With r²SCAN+rVV10, we obtain for the etch step (*Si)2(*SiH)SiF + HF(g) → (*Si)(*SiH)SiF2 + *SiH (HF breaking the Si-Si back bond; doped with As; As in place of a subsurface Si, two bonds from the site) on hydrogen-passivated Si(100)-2×1 surface with one hydrogen atom on each dimer atom (computational cell spanning 1.18 nm² in the surface plane) (remark: a state is metallic, and so sensitive to the k-mesh; for very heavy doping, and the dopant's effect is uncertain by about 0.1 eV; its k-points omit Γ, so the gap may be too wide) a calculated E_gap (thin slab, incl. surface states, products adsorbed) of 0.00 eV.